According to r2SCAN+rVV10, tetragonal AuAs in #129 (remark: without LO-TO splitting) has a maximum zone-center phonon frequency (no LO-TO splitting) of 164 cm^-1. At the PET-MAD-S 1.6 (machine-learned potential) level, cubic RbKS in #216 (remark: without LO-TO splitting) shows a maximum zone-center phonon frequency (no LO-TO splitting) of 156 cm^-1.